DFT results

β-TaNO (P2₁/c), point defect Cl_O, 1 out of 8
functional: SevenNet-l3i5 (machine-learned potential)
ΔE_sub: 4.43 eV

Si₄GeC₃ (P4̄3m), point defect H_C, 1 out of 12
functional: PET-OMat-S (machine-learned potential)
ΔE_sub: -0.88 eV